Simulation summary

We ran r²SCAN+rVV10 on the reaction OctPO3H2 → C8H18O3P* + H* (by C-H scission; OctPO3H2 = octylphosphonic acid) on bare Ru(0001) slab (cell footprint 1.57 nm²) (remark: not checked against measurements) and found that its ΔE<sub>rxn</sub> (separated reactants → adsorbed products, surface annealed) is -2.84 eV.
We ran r²SCAN+rVV10//rev-vdW-DF2 on the reaction CH3OH* → CH3* + OH* on Mo(111) (remark: not checked against measurements) and found that its ΔE<sub>rxn</sub> (species adsorbed separately) is -1.74 eV.